At the ωB97M-V//ωB97X-D3(BJ) level, gaseous PbOF2 (name: difluorooxolead) (remark: not checked against measurements; not a one-electron transition, so may not be a spectrum's first strong band) shows a vertical detachment energy (VDE) of the anion of 4.67 eV.
At the r²SCAN-D4//ωB97X-D3(BJ) level, gaseous AlMe(OH2) (name: aqua(methyl)aluminium) (remark: not checked against measurements; more diffuse functions might bind the anion more; the ion is at best metastable) shows an E(neutral) − E(anion) at the optimised anion geometry (weakly bound fragments) of 0.53 eV.
According to ωB97M-V//ωB97X-D3(BJ), gaseous MoCp2Me2 (name: bis(cyclopentadienyl)dimethylmolybdenum) (remark: not checked against measurements; spin-contaminated) has a vertical detachment energy (VDE) of the anion of 1.01 eV.
According to ωB97M-V//ωB97X-D3(BJ), gaseous COBr2 (name: carbonyl bromide) (remark: not checked against measurements; spin-contaminated) has a vertical detachment energy (VDE) of the anion of 3.79 eV.
According to B2GP-PLYP-D3(BJ)//ωB97X-D3(BJ), gaseous RuFCl3 (name: trichlorofluororuthenium) (remark: not checked against measurements) has a vertical detachment energy (VDE) of the anion of 4.65 eV.
At the B2GP-PLYP-D3(BJ)//ωB97X-D3(BJ) level, gaseous BH2(OH2) (name: aquadihydridoboron) (remark: not checked against measurements) shows an E(neutral) − E(anion) at the optimised anion geometry (weakly bound fragments) of 2.72 eV.
At the ωB97M-V//ωB97X-D3(BJ) level, gaseous La(iPr-fmd) (name: (N,N'-diisopropylformamidinato)lanthanum) (remark: not checked against measurements) shows a vertical detachment energy (VDE) of the anion of 0.30 eV.
At the B2GP-PLYP-D3(BJ)//ωB97X-D3(BJ) level, gaseous Zr(OMe)3(SMe) (name: (methanethiolato)trimethoxozirconium) (remark: not checked against measurements; the ion is at best metastable) shows a vertical detachment energy (VDE) of the anion of 1.06 eV.